At the HSE06 level, the (100) surface of SnGe2Si2 (C2/m) (10.1 Å film, hydrogen-capped) shows a calculated band-gap energy of 1.4 eV.

According to HSE06, a neutral Ag vacancy (site 2 of 2) in Pd3Ni3Ag2Sn4 (P2/m) (24-atom cell) has a D(E) averaged from about 0.4 eV below to about 0.4 eV above E_F of 0.278 states/eV per atom.

According to r2SCAN+rVV10, Nb4Co5NiAl2 (Amm2) has a calculated band-gap energy of 0.0 eV.

According to r2SCAN-L, a Nb atom occupying a W lattice site in V3W (P4/mmm) (1-in-8 replacement) (remark: doubtful: it includes the strain energy of another functional's geometry) has a substitution energy of 0.4 eV.

According to HSE06, a B atom occupying a Te lattice site in Zr5Te4 (I4/m) (1-in-12 replacement) has a D(E) averaged from about 0.4 eV below to about 0.4 eV above E_F of 0.548 states/eV per atom.

At the r2SCAN level, a Si atom occupying a C lattice site (site 4 of 7) in Hf4Zr3C7 (Cm) (1-in-21 replacement) shows a D(E) averaged from about 0.4 eV below to about 0.4 eV above E_F of 0.151 states/eV per atom.

According to r2SCAN, the Au3Ag (0001) surface (P6_3/mmc) (7.2 Å thick film) has an average nearest-neighbor distance of 2.876 Å, a slab thickness between the outermost nuclei of 4.952 Å and a shortest interatomic distance of 2.866 Å.

At the PBEsol level, Sb substituting for Ni (site 1 of 2) in SrNi4O8 (R-3m) (1 in 8) shows a D(E) averaged from about 0.4 eV below to about 0.4 eV above E_F of 0.411 states/eV per atom, a spin polarization near the Fermi level of 43.29 %, a cell spin magnetic moment of 4.913 μB and a highest spin magnetic moment among all atomic sites of 1.155 μB.